Simulation summary

When tetragonal ordered Sr0.25Ca0.75S (P4/mmm) is calculated with DFT-LDA, the mean atomic volume is 22.8 A^3/atom.